1. hexagonal Al1 N1 Ti2 [P63/mmc], uniaxial strain ε = +2% along [1-100]: MACE-MPA-0 (machine-learned potential) strain energy 4.246 meV/atom, uniaxial normal stress (compression negative) 5.107 GPa